crystal  space group  system  functional  remark  result
monoclinic HfO2  P2_1/c  Mo interstitial (Mo_i), total magnetization (μB): 2 for q = +4, 1 for q = +3  HISS  the spin is unsure; an unsure charge correction  mass-weighted atomic displacement between the relaxed +4 and +3 charge states 1.98 amu^½ Å; maximum atomic displacement between charge states +4 and +3 0.08 Å
low quartz (SiO2)  -  O monovacancy neighboring Hf replacing Si (VO–HfSi), total magnetic moment 0 μB for q = +2 and 1 μB for q = +1, metastable configuration at q = +2  r2SCAN  one charge is never the lowest (negative U)  mass-weighted atomic displacement between the relaxed +2 and +1 charge states 10.54 amu^½ Å; maximum atomic displacement between charge states +2 and +1 1.16 Å
β-Si3N4  P6_3/m  Pt interstitial (Pt_i), total magnetization (μB): 1 for q = +1, 0 for q = 0  r2SCAN  -  mass-weighted atomic displacement between the relaxed +1 and 0 charge states 10.06 amu^½ Å; maximum atomic displacement between charge states +1 and 0 0.69 Å
GaN  -  N monovacancy neighboring Sc replacing Ga (VN–ScGa), total magnetization (μB): 0 for q = +1, 1 for q = 0  HSE06  -  mass-weighted atomic displacement between the relaxed +1 and 0 charge states 2.32 amu^½ Å; maximum atomic displacement between charge states +1 and 0 0.13 Å
4H-SiC  P6_3mc  Rh interstitial (Rh_i), total magnetic moment 2 μB for q = +1 and 1 μB for q = 0, metastable configuration at q = 0  HISS  the spin is unsure  mass-weighted atomic displacement between the relaxed +1 and 0 charge states 10.09 amu^½ Å; maximum atomic displacement between charge states +1 and 0 0.92 Å
Si  -  Cd interstitial (Cd_i), total magnetization (μB): 0 for q = +2, 1 for q = +1  HISS  one charge is never the lowest (negative U)  mass-weighted atomic displacement between the relaxed +2 and +1 charge states 0.29 amu^½ Å; maximum atomic displacement between charge states +2 and +1 0.01 Å